DFT results

1. Cu3 Ni1 Pt2(100) in C2/m, t_film = 7.8 Å: r2SCAN surface energy 2.1 J/m²
2. SnC2N4 in Pn-3m: LDA (remark: doubtful: it includes the strain energy of another functional's geometry) formation energy 0.4 eV per atom
3. Li1 Te2 Ti1 in P-3m1: HSE06 net magnetic moment 0.2 μB per atom
4. Cu3 Mo2 O9 in P-1, bromine substitutional on oxygen (Br_{O}) (site 3 of 9), 1 out of 18: PBEsol (remark: doubtful: the cells may be in different spin or electronic states, so their differences needn't come from the stated change) density of states within about 0.4 eV of the Fermi level 0.268 states/eV per atom, spin polarisation near the Fermi level -21.56 %, net spin moment of the cell 3 μB, largest spin moment on one atom 0.457 μB